Simulation summary

We ran transition-state theory on r2SCAN+rVV10 on the reaction O-H* + MoCl5 → O-MoCl4* + HCl at a full inhibitor layer of pivalic acid (bound by tBuCOOH + OH* → C5H9O2* + H2O; 2.8 per nm²), less one molecule per cell, on amorphous SiO2 surface bearing 4.1 OH groups per nm² (1.45 nm² cell, gas at 10 Pa) (remark: not checked against measurements; one patch of a glass that a learned potential made; the slab has a lower form; with estimated vibrations) and found that its log10 of net reaction events per site per second at 250 °C, disregarding competing reactions is -0.8, its log10 of net reaction events per site per second at 400 °C, disregarding competing reactions is -0.7 and its log10 of net reaction events per site per second at 550 °C, disregarding competing reactions is -0.7.

We ran optB88-vdW//rev-vdW-DF2 on CN-covered Ru(0001) (1.02 nm² cell) (remark: at best metastable in rev-vdW-DF2) and found that its integral formation energy per adsorbate at 11.8 nm⁻² coverage, vs. CH4(g), NH3(g) and H2(g) is 2.76 eV.